Simulation summary

Within DFT (r2SCAN), ordered Mg0.4Hg0.6S0.8Se0.2 (Imm2) is found to have a volume of 25 Å³/atom. L12 Pt3Ti (ε_[110] = -3%, uniaxial) was studied in DFT (PBEsol), where its reflectance at 589 nm equals 59.14 %, its extinction coefficient at 589 nm equals 3.597, its refractive index at 193 nm equals 1.209 and its extinction coefficient at 193 nm equals 1.798. Within hybrid DFT (HSE06), ordered In0.5Al0.5S (Cm) is found to have a lattice constant a of 6.059 Å, a lattice constant b of 12.78 Å, a lattice constant c of 6.093 Å, a density of 3.311 g/cm³, a mean distance to the nearest neighbour of 2.415 Å and a β of the conventional cell of 118.9 °. BrSbTe (P3m1) was studied in HSE06+D3, where its onset of strong absorption (10 per μm) equals 2.134 eV, its reflectance at 589 nm equals 35.52 %, its refractive index at 589 nm equals 3.896, its extinction coefficient at 589 nm equals 0.447, its refractive index at 193 nm equals 0.865 and its extinction coefficient at 193 nm equals 1.934. Within DFT (PBEsol), C2CuRb (P4/mmm) is found to have a bulk modulus of 34 GPa. AgBiBr6Cs2 (Fm-3m) was studied in DFT (PBEsol), where its volume equals 35 Å³/atom. CuGaTeS (Cc) (-1% biaxial strain in the (001) plane) was studied in B3PW91, where its calculated band gap equals 2.0 eV. Ta4Ge3P (R-3m) was studied in DFT (LDA), where its density of states within about 0.2 eV of the Fermi level equals 0.388 states/eV per atom.